[DFT-r2SCAN] Ta-V-Ru compound Ta6VRu (space group I4/mmm, No. 139): density of states within about 0.4 eV of the Fermi energy = 0.945 states/eV per atom
[AM05] titanium niobium aluminum carbide (TiNb5Al2C4) (space group P3m1, No. 156): density of states within about 0.4 eV of the Fermi energy = 0.321 states/eV per atom
[DFT-PBEsol] Ca-Mn-In compound CaMnIn5 (space group P4/mmm, No. 123), neutral V_In (12-fold site), periodic cell with 28 atoms: density of states within about 0.4 eV of the Fermi energy = 0.536 states/eV per atom, net spin magnetic moment per cell = 0.000 Bohr magnetons, max. atomic spin moment ms = 3.187 Bohr magnetons
[DFT-r2SCAN] Ti4ZnGeC2 (space group P-6m2, No. 187), F_C, substituted fraction x = 1/8: density of states within about 0.4 eV of the Fermi energy = 0.464 states/eV per atom
[v2-sregTM] Y4C2Te (space group P2_1/m, No. 11), P_Te, substituted fraction x = 1/4: density of states within about 0.4 eV of the Fermi energy = 0.498 states/eV per atom
[DFT-PBEsol] Ge7C (space group R3m, No. 160), neutral V_Ge (site 1 of 3), 32-atom supercell at -1.6% (111) epitaxial strain: density of states within about 0.4 eV of the Fermi energy = 0.280 states/eV per atom
[OFR2] Ti4P3 (space group I-43d): density of states within about 0.4 eV of the Fermi energy = 0.697 states/eV per atom
[DFT-PBEsol] La-Cu-Zn compound La3Cu2Zn7 (space group C2/m, No. 12): density of states within about 0.4 eV of the Fermi energy = 0.615 states/eV per atom
[DFT-HSE06] W-Ag compound W3Ag (space group Pm-3m, No. 221), neutral Ag_W, periodic cell with 32 atoms: density of states within about 0.4 eV of the Fermi energy = 0.445 states/eV per atom
[TPSS] Ir-Co-Au compound Ir10CoAu (space group C2/m, No. 12): density of states within about 0.4 eV of the Fermi energy = 1.218 states/eV per atom
[DFT-r2SCAN] Co-Pt-Al compound CoPtAl2 (space group P4/mmm, No. 123): density of states within about 0.4 eV of the Fermi energy = 0.357 states/eV per atom, GH = 107.6 GPa, E_VRH = 274.2 GPa, Voigt-Reuss-Hill Poisson ratio ν_VRH = 0.274, longitudinal wave velocity of the polycrystalline aggregate = 5.910 km/s, S-wave velocity of the polycrystalline material = 3.296 km/s
[BEEF-vdW] Pd2In3 (space group P-3m1): density of states within about 0.4 eV of the Fermi energy = 0.282 states/eV per atom
[DFT (LDA)] ordered Hf0.5Ti0.5Cr2 (space group F-43m, No. 216), neutral Cr_Ti, periodic cell with 24 atoms: density of states within about 0.4 eV of the Fermi energy = 0.806 states/eV per atom
[DFT-PBEsol] Y6CoSn2 (space group P31m): density of states within about 0.4 eV of the Fermi energy = 1.253 states/eV per atom
[DFT-r2SCAN] Au-Ag-In-Sn compound Au4Ag5InSn2 (space group P3m1, No. 156): density of states within about 0.4 eV of the Fermi energy = 0.294 states/eV per atom
[DFT-PBEsol] Co-Ni-Cu compound Co2Ni2Cu3 (space group R3m, No. 160): density of states within about 0.4 eV of the Fermi energy = 0.969 states/eV per atom, near-EF spin polarization = -45.24 %, max. atomic spin moment ms = 1.611 Bohr magnetons
[DFT-r2SCAN] tungsten palladium nickel germanide (WPdNi2Ge2) (space group P4mm, No. 99), neutral B_i, periodic cell with 24 atoms: density of states within about 0.4 eV of the Fermi energy = 0.606 states/eV per atom
[DFT-HSE06] RuWO5 (space group Pmma), neutral Ru-on-W antisite, 28-atom cell: density of states within about 0.4 eV of the Fermi energy = 0.178 states/eV per atom
[DFT (LDA)] Cr4Al5 (space group I4/mmm): density of states within about 0.4 eV of the Fermi energy = 1.088 states/eV per atom, near-EF spin polarization = -3.00 %, max. atomic spin moment ms = 0.348 Bohr magnetons
[DFT-PBEsol] Ta3Sn (space group Pm-3n), Co substituting for Sn, 25% Co: density of states within about 0.4 eV of the Fermi energy = 1.160 states/eV per atom
[HISS] W3SeS (space group Cmcm, No. 63): density of states within about 0.4 eV of the Fermi energy = 0.568 states/eV per atom
[PBEsol+D3(BJ)] copper iodide (Cu2I3) (space group Cc, No. 9), Zn_Cu (site 2 of 2), substituted fraction x = 1/12: density of states within about 0.4 eV of the Fermi energy = 0.857 states/eV per atom
[DFT-r2SCAN] Ca-Co-In compound Ca2CoIn8 (space group P4/mmm, No. 123), neutral V_In (site 1 of 3), periodic cell with 33 atoms: density of states within about 0.4 eV of the Fermi energy = 0.482 states/eV per atom
[r2SCAN+SOC] Ti-Ni-Zn-Al compound TiNi2ZnAl4 (space group I4/mmm, No. 139), Zr_Ti, substituted fraction x = 1/4: density of states within about 0.4 eV of the Fermi energy = 0.401 states/eV per atom
[AM05] Cu-Al compound Cu3Al (space group I4/mmm, No. 139): density of states within about 0.4 eV of the Fermi energy = 0.296 states/eV per atom
[DFT-r2SCAN] Hf-Zr-Ag compound HfZrAg (space group I4mm, No. 107), Na_Zr, substituted fraction x = 1/9: density of states within about 0.4 eV of the Fermi energy = 0.571 states/eV per atom
[DFT (LDA)] Ti2GeN (space group R-3m), Ga substituting for Ge, 1 in 7: density of states within about 0.4 eV of the Fermi energy = 0.653 states/eV per atom
[DFT-PBEsol] ScCoZn (space group P31m), neutral Co-on-Zn antisite, 27-atom cell: density of states within about 0.4 eV of the Fermi energy = 0.803 states/eV per atom, near-EF spin polarization = -9.28 %, net spin magnetic moment per cell = 1.898 Bohr magnetons, max. atomic spin moment ms = 1.052 Bohr magnetons
[OFR2] Ca-Cu-Al compound CaCuAl (space group P31m, No. 157), Zn_Al, substituted fraction x = 1/9: density of states within about 0.4 eV of the Fermi energy = 0.541 states/eV per atom
[rVV10] Sc2FeS4 (space group I41/amd): density of states within about 0.4 eV of the Fermi energy = 0.465 states/eV per atom, near-EF spin polarization = -92.82 %, max. atomic spin moment ms = 3.183 Bohr magnetons
[DFT-r2SCAN] Ta2Pd4Ag3 (space group C2/m): density of states within about 0.4 eV of the Fermi energy = 0.385 states/eV per atom
[DFT-HSE06] indium selenide (In3Se) (space group R-3m, No. 166), I_Se, substituted fraction x = 1/7: density of states within about 0.4 eV of the Fermi energy = 0.343 states/eV per atom